NbPtAl2 (P4/mmm), +1.5% uniaxial strain along [001], other dimensions held by DFT-HSE06 → computed band gap 0.00 eV
Cd4SSeTe2 (R3m), at 3 GPa by SevenNet-l3i5 (machine-learned potential) (remark: without LO-TO splitting) → highest zone-center phonon frequency 200 cm-1
tetragonal intermetallic Ca₂AgZn (P4/mmm) by DFT-HSE06 → formation energy -0.22 eV/atom
rhombohedral CS₁₄ (R3̄m), at 4.5 GPa by HSE06+D3 → lowest optical phonon at the zone centre (negative if imaginary) 36.58 cm⁻¹